* PbGeO4 (space group I41md): DFT (PBEsol) (remark: without LO-TO splitting) ω$_{max}$(Γ) 729 cm⁻¹
* CdHgSnGeAs$_{4}$ (space group I$\bar{4}$): PET-MAD-S 1.6 (machine-learned potential) transverse acoustic velocity v$_{T}$ in polycrystalline form 2.043 km/s, elastic Debye temperature θ$_{D}$ 227.0 K
* Au$_{3}$CuAg$_{2}$ (space group C2/m), uniaxial [010] strain of +1.5%: WC electronic DOS in a window of about ±0.2 eV centered on the Fermi energy 0.274 states/eV per atom
* VCoSi (space group F$\bar{4}$3m): MS2 formation energy -0.45 eV per atom
* Ga$_{4}$N$_{2}$AsSb (space group Pmm2): r2SCAN meta-GGA cell volume per atom 18.1 Å³/atom
* Hf2Te2Se5S3 (space group P1): SCAN (remark: doubtful: it includes the strain energy of another functional's geometry) formation energy -0.80 eV per atom
* VW (space group Cmmm): optB86b-vdW electronic DOS in a window of about ±0.4 eV centered on the Fermi energy 0.941 states/eV per atom
* CdHg$_{3}$SeTe$_{3}$ (space group R3m): HISS m$_{h}$* (harmonic average over directions) 0.102 m₀
* Ra$_{3}$Sr$_{3}$S$_{2}$O$_{4}$ (space group P$\bar{1}$): r2SCAN meta-GGA (remark: doubtful: the cell and its end members may not have kept one structure) ΔE$_{mix}$ vs. R$\bar{3}$m RaSrS$_{2}$ and R$\bar{3}$m RaSrO$_{2}$ 105.9 meV/atom
* Ba$_{8}$P$_{4}$SO (space group C2/m): r2SCAN meta-GGA (remark: doubtful) m$_{e}$* 0.67 m₀
* Ba$_{2}$CoAuN (space group P4/mmm): DFT (PBEsol) electronic DOS in a window of about ±0.2 eV centered on the Fermi energy 0.455 states/eV per atom, Voigt–Reuss–Hill shear modulus 31.88 GPa, E$_{VRH}$ 82.92 GPa, C$_{11}$ 115.5 GPa, C$_{12}$ 32.10 GPa, C$_{13}$ 27.17 GPa
* K$_{2}$N$_{3}$I (space group P4/mbm): SevenNet-l3i5 (machine-learned potential) formation energy -0.67 eV per atom